According to r2SCAN+rVV10, a shorted capacitor of tetragonal (P4mm) BaTiO$_{3}$ (001) on SrO-ended SrRuO$_{3}$(001) and under Ag(001) (17 cation planes thick, ending in TiO2, cubic perovskite SrRuO3 and fcc Ag strained to fit the film, abrupt single-domain model, polarized away from the top interface, reached by spontaneous reversal from the opposite polarity, planes counted from the interface that the polarization points away from) (remark: not checked against measurements) has an out-of-plane polar cation-anion offset in cation plane 1 of 0.17 Å, an out-of-plane polar cation-anion offset in cation plane 2 of 0.09 Å, an out-of-plane polar cation-anion offset in cation plane 3 of 0.16 Å, an out-of-plane polar cation-anion offset in cation plane 4 of 0.13 Å, an out-of-plane polar cation-anion offset in cation plane 5 of 0.15 Å and an out-of-plane polar cation-anion offset in cation plane 6 of 0.13 Å.
According to r2SCAN+rVV10, a short-circuited Ru(0001)/HfO$_{2}$(111)/Ru(0001) capacitor with a polar Pca2_1 film (6 cation planes thick, hcp Ru strained to fit the film, abrupt single-domain model, polarization counted from cubic fluorite, with 1/2 O removed for each outermost cation at its top interface, polarized toward the top interface, planes counted from the interface that the polarization points away from) (remark: not checked against measurements) has an out-of-plane polar cation-anion offset in cation plane 1 of 0.13 Å, an out-of-plane polar cation-anion offset in cation plane 2 of 0.16 Å, an out-of-plane polar cation-anion offset in cation plane 3 of 0.16 Å, an out-of-plane polar cation-anion offset in cation plane 4 of 0.16 Å and an out-of-plane polar cation-anion offset in cation plane 5 of 0.16 Å.
At the r2SCAN+rVV10 level, a wurtzite Al$_{0.67}$Sc$_{0.33}$N(0001) capacitor with short-circuited Rh(111) electrodes (8 cation planes thick, ordered alloy with zigzag chains of the rarer cation, fcc Rh strained to fit the film, abrupt single-domain model, polarized from bottom to top, with one N moved from the film's outermost layer into the electrode at the top interface, one per 83 Å², neutral cell, planes counted from the interface that the polarization points away from) (remark: not checked against measurements) shows an out-of-plane polar cation-anion offset in cation plane 1 of 0.46 Å, an out-of-plane polar cation-anion offset in cation plane 2 of 0.49 Å, an out-of-plane polar cation-anion offset in cation plane 3 of 0.49 Å, an out-of-plane polar cation-anion offset in cation plane 4 of 0.49 Å, an out-of-plane polar cation-anion offset in cation plane 5 of 0.49 Å and an out-of-plane polar cation-anion offset in cation plane 6 of 0.49 Å.
At the r2SCAN+rVV10 level, a wurtzite Al$_{0.67}$Sc$_{0.33}$N(0001) capacitor with short-circuited Mo(110) electrodes (8 cation planes thick, ordered alloy with zigzag chains of the rarer cation, bcc Mo strained to fit the film, abrupt single-domain model, with 1/3 N added for each outermost cation at its top interface, polarized toward the top interface, planes counted from the interface that the polarization points away from) (remark: not checked against measurements) shows an out-of-plane polar cation-anion offset in cation plane 1 of 0.55 Å, an out-of-plane polar cation-anion offset in cation plane 2 of 0.52 Å, an out-of-plane polar cation-anion offset in cation plane 3 of 0.52 Å, an out-of-plane polar cation-anion offset in cation plane 4 of 0.52 Å, an out-of-plane polar cation-anion offset in cation plane 5 of 0.52 Å and an out-of-plane polar cation-anion offset in cation plane 6 of 0.52 Å.
According to r2SCAN+rVV10, a short-circuited Ru(0001)/ZrO$_{2}$(111)/Ru(0001) capacitor with a polar Pca2_1 film (6 cation planes thick, hcp Ru strained to fit the film, abrupt single-domain model, polarization counted from cubic fluorite, with 1 O added for each outermost cation at its top interface, polarized toward the top interface, planes counted from the interface that the polarization points away from) (remark: not checked against measurements) has an out-of-plane polar cation-anion offset in cation plane 1 of 0.18 Å, an out-of-plane polar cation-anion offset in cation plane 2 of 0.20 Å, an out-of-plane polar cation-anion offset in cation plane 3 of 0.19 Å, an out-of-plane polar cation-anion offset in cation plane 4 of 0.19 Å, an out-of-plane polar cation-anion offset in cation plane 5 of 0.19 Å and an out-of-plane polar cation-anion offset in cation plane 6 of 0.18 Å.